Computed values

Within ωB97X-D3(BJ), gaseous Hf(OMe)4(py)⁺ (doublet, cation of: tetramethoxo(pyridine)hafnium) is found to have a highest Hirshfeld spin population on any one OMe ligand of 0.95 and a Hirshfeld spin density on the pyridine ligand of 0.00.